Simulation summary

DFT (LDA) gives H$_{4}$NI phase III a volume per atom of 12.2 Å^3/atom. TM gives Li2ScSbS4 (P2/m) a volume per atom of 18.6 Å^3/atom. DFT (r2SCAN) predicts that monoclinic FePd$_{4}$Ni$_{7}$ (P2/m) has a volume per atom of 12.3 Å^3/atom. DFT (PBEsol) predicts that orthorhombic perovskite cadmium hafnate has a volume per atom of 12.3 Å^3/atom.